Calculated properties

Formula; Space group; Case; Method; ⁶⁹Ga quadrupolar coupling constant CQ [MHz]; Voronoi atomic spin population ρ [electrons]
wurtzite GaN; P63mc; Fe on Ga's site next to Sn on Ga's site, charge 0, spin 2, about Cs symmetry, nucleus: Ga with 4 N at 1.90 to 1.97 Å, 3.2 Å from the atom with the most spin, mean of 2 alike; DD-PBE0 on HSE06 geometries; -11.9; 0.007